{"formula": "orthorhombic Pb3SnS3Te", "sg": "#38", "xc": "WC", "remark": "doubtful: the gap is so narrow that the bands may be crossed or inverted", "computed bandgap [eV]": 0.03}
{"formula": "monoclinic WPtS2Se2", "sg": "#8", "xc": "HSE06+D3(BJ)", "computed bandgap [eV]": 0.00}